Within r2SCAN, hexagonal NdZn4Ge [P-6m2] is found to have a bulk elastic modulus of 80 GPa.
tetragonal Zn4GeO6 [I-42d] was studied in DD-r2SCANH with spin-orbit coupling, where its computed band gap E_g equals 4.52 eV.
Within r2SCAN+rVV10, orthorhombic TlMn3AuTe4 [Ima2] is found to have a bulk elastic modulus of 24 GPa.
Within r2SCAN, trigonal germanium ditelluride [P-3m1] is found to have a majority-minus-minority spin polarisation of the current of 0.00 %, a minimum plasma frequency over all directions of 7.75 eV, a highest Drude plasma frequency along any direction of 8.90 eV, a resistivity scaling figure of merit ρ_0 × λ of 8.8 10⁻¹⁶ Ω m², a resistivity–mean free path product along the most favorable axis of 7.5 10⁻¹⁶ Ω m² and a ρ × λ (worst-case axis) of 9.7 10⁻¹⁶ Ω m².
Within r2SCAN+rVV10, orthorhombic SrPdO3 [Pnma] is found to have a m*_e along the lightest axis of 1.82 m₀, a maximum directional electron effective mass of 2.07 m₀, an energy of the next band above the CBM at the same k-point, relative to the CBM of 0.30 eV, a smallest splitting between the lowest and next conduction bands near the conduction band minimum of 0.00 eV, a magnitude of the exchange splitting of the conduction band edge of 0.00 eV and a minimum eigenvalue of the hole effective-mass tensor of 1.83 m₀.
Within r2SCAN, the (110) surface of NaCoPtO4 [P4122] (no spin) is found to have an E_surf of 1.39 J m-2.
Within r2SCAN, cubic Ta7Fe9Sb8 [F-43m] is found to have a computed smallest direct gap of 0.38 eV.
Within r2SCAN, the (111) cubic Ir4Sn7Ge surface [P-43m] is found to have an E_surf of 0.81 J m-2.
Within Boltzmann equation in r2SCAN, orthorhombic BaTlP [Pnma] (temperature: 300) is found to have a r2SCAN BTE lattice thermal conductivity at 300 K, averaged over x, y and z of 1.73 W/mK, a minimum over directions of the lattice thermal conductivity κ_l at 300 K from r2SCAN Boltzmann transport of 1.41 W/mK, an anisotropy factor κ_lat(max)/κ_lat(min) at T = 300 K from the BTE with the r2SCAN meta-GGA of 1.54, an average phonon broadening relative to mode frequency at 300 K from the BTE with the r2SCAN functional of 2.97 % and a fractional contribution of intermode tunnelling to κ_ph at T = 300 K from the phonon Boltzmann equation in r2SCAN of 7.10 %.
Within r2SCAN, chalcopyrite magnesium silicon phosphide (temperature: 300) is found to have a lattice contribution to the thermal conductivity at 300 K, maximized over direction (Boltzmann equation, r2SCAN functional) of 26.60 W/mK, a lattice contribution to the thermal conductivity at 300 K (directional average, single isotope per element, r2SCAN + BTE) of 27.02 W/mK, a four-phonon scattering rate of heat-carrying phonons normalized to their total rate at 300 K (Boltzmann equation, r2SCAN functional) of 6.5 %, a r2SCAN BTE mean free path Λ_50 at 50% thermal conductivity accumulation at 300 K of 200.3 nm, a κ_L along a at 300 K (BTE, r2SCAN) of 26.60 W/mK and a b-axis lattice thermal conductivity at 300 K from the Boltzmann transport equation with r2SCAN of 26.60 W/mK.
Within r2SCAN, orthorhombic Gd2RuN3 [Immm] is found to have a maximum magnetic moment on an individual atom of 6.86 μ_B, a magnetisation μ_0M of 1.92 T, a magnitude of the spin polarisation of the Fermi-level density of states of 40 % and an energy change from FM to the most stable non-FM ordering of 11 meV per magnetic atom.
the (210) orthorhombic perovskite SrRhO3 surface was studied in r2SCAN, where its electron work function equals 4.80 eV.
Within r2SCAN, trigonal Mg3Al13O2 [P-3m1] is found to have a formation energy of -0.60 eV atom⁻¹.
the (11-26) hexagonal Sc3B4S surface [P-6m2] was studied in r2SCAN, where its E_surf equals 1.89 J m-2.
InZr3Se4 [Pm-3m] was studied in PBEsol, where its average volume per atom equals 21.1 Å³/atom.
Within r2SCAN, trigonal MgSn2Sb3 [P-3m1] is found to have a bulk elastic modulus of 54 GPa.